ordered Mg$_{0.75}$Cd$_{0.25}$Te (P$\bar{4}$3m), rhodium-on-magnesium substitution (Rh$_\text{Mg}$), atomically ordered alloy by r2SCAN+rVV10 (remark: this charge state isn't settled) => Q$_{Bader}$(Rh), q = +1 0.08 e